compound; space group; case; theory; remark; result
beta-silicon nitride; P6_3/m; C_Si–H_i pair, charge -1, atom: N with 1 C at 1.54 Å and 2 Si at 1.75 to 1.76 Å, 1.5 Å from the defect; r2SCAN ΔSCF; such values missed their lab check; "N 1s binding energy shift with respect to the corresponding site in the pristine bulk -0.18 eV; ΔEB(N 1s) relative to the perfect-crystal N site average -0.08 eV; N 1s initial-state CLS vs. the equivalent site in defect-free bulk 0.00 eV; ΔEB(N 1s) due to final-state effects (vs. the same site in the pristine host) -0.18 eV"
α-cristobalite SiO2(101) surface with 4.9 single silanol groups per nm²; -; "N atom (in C16H41HfN4; bonded to H, 2 C and Hf; donating an H bond to O) of reacted Hf(NEt2)4 (turned into C16H41HfN4 (with H from the slab, on O)), coverage 0.61 per nm²"; HSE06 ΔSCF on r2SCAN+rVV10 geometries; "not checked against measurements; other products may be lower"; core-level N 1s binding-energy shift (relative to N bonded to 2 C and Hf in gaseous Hf(NEt2)4) 2.23 eV
bare, unpassivated (-111) surface of the monoclinic polymorph of HfO2; -; "N atom (bonded to 2 C and Hf, and to Hf of the surface; N-C 1.47 Å, N-Hf 2.28 Å, N-surface Hf 2.29 Å) of intact adsorbed HfCp(NMe2)3, coverage 0.76 per nm²"; r2SCAN ΔSCF on r2SCAN+rVV10 geometries; not checked against measurements; "binding-energy shift of the N 1s photoelectron line from that of N with 2 C and one Hf as bonded neighbours in the gaseous HfCp(NMe2)3 precursor -0.01 eV; ΔBE_initial(N 1s) vs. N bonded to 2 C and Hf in HfCp(NMe2)3(g) 1.02 eV; N 1s XPS shift, final-state part (ref. N bonded to 2 C and 1 Hf in HfCp(NMe2)3 gas) -1.03 eV"